Simulation summary

- S solute at the bcc Mo Σ5 (001) twist grain boundary, A = 0.99 nm² per solute: r2SCAN (remark: only its sign was checked against measurements) Rice-Wang embrittlement energy per solute atom, signed negative for embrittlers and positive for cohesion enhancers, solute not redistributed after cleavage -2.33 eV, change in work of separation per area, solute retained at the site exposed by cleavage -0.38 J m-2